First-principles data

| crystal | system | functional | remark | result |
|---|---|---|---|---|
| InGaZnO4 (amorphous, low density, 5.53 g/cm³) | O atom (neighbours Ga at 1.91 Å (which has 5 O), In at 2.22 Å (5 O), In at 2.24 Å (5 O), In at 2.26 Å (5 O); 2.45 Å from the defect) at an O vacancy holding one H (charge +1; as H on metal; the missing O was bonded to 3 In and 1 Ga; nearest metals Ga at 1.9 Å, In at 2.5 Å, In at 2.5 Å, In at 2.6 Å and Ga at 3.3 Å) | r²SCAN | such values missed their lab check; a learned potential made the glass; the sign means little, as η is near 1 | nuclear quadrupole coupling constant C_Q of ¹⁷O 1.05 MHz; quadrupolar asymmetry 0.89 |
| low quartz (SiO2) | Sn_Si–H_i pair, charge +1, C1 symmetry, local vibrational mode: the highest of 2, mainly a stretch of O-H | HSE06 at r²SCAN's lattice | rough, as the stretch pulls hard on its neighbours | wave number within the harmonic approximation 3391 cm-1 |